First-principles data

Formula, Space group, Functional, Result
hexagonal Mn2AsP, P-6m2, r²SCAN, quadrupole coupling size (As) 2.72 MHz; highest NQR line (As) 1.36 MHz; field gradient Vzz (P) 3.19 ×10²¹ V/m²; field gradient's asymmetry (P) 0.00
triclinic AuBiGd2O6, P-1, r²SCAN, "sizes of spin moments (with spin-orbit coupling, Gd) 6.81 μB"
tetragonal Zn2Mg9Y, I41/amd, r²SCAN, width of hyperbolic range 0.00 eV; mean interband ε2 from 800 to 2500 nm 72
Sc2NiAl8, P4/mmm, r²SCAN, quadrupole coupling size (Ni) 2.47 MHz; highest NQR line (Ni) 1.23 MHz